Computed values

Hf-V-Pt compound Hf2VPt (P4/mmm) / PBEsol+DMFT / largest lasting moment of a d shell in the paramagnet: 1.009 μB / largest instantaneous moment of a d shell: 2.104 μB / mass enhancement of the quasiparticles: 1.726
Ti-Ru-Zn compound Ti2RuZn (P4/mmm) / rMS-RPBEl / volume: 15.0 Å³/atom
SbP3 (R3) / GW (G0W0@PBEsol) / calculated band gap: 1.17 eV
manganese aluminum (MnAl) (Pm-3m), ε_biax = -0.8% in the (110) plane / PBEsol / volume: 12.3 Å³/atom